Computed values

K2PdSe2 in Immm; HSE; calculated band gap: 1.5 eV